ScInNb2S8 (P2) | PBEsol (remark: doubtful: the cell and its end members may not have kept one structure) | mixing energy relative to ScNbS4 and InNbS4 in the P2/c structure: 7.090 meV/atom